crystal  space group  case  functional  remark  ΔEf [eV]
Ga2TeSe  P-6m2  neutral Te vacancy, 32-atom cell, from the pure elements  PET-OMAD-S+D3(BJ) (machine-learned potential)  -  2.06
marcasite ferrous disulfide  Pnnm, No. 58  neutral Va_Fe center, S-rich limit, 24-atom supercell  DFT-LDA  doubtful: it includes the strain energy of another functional's geometry  0.81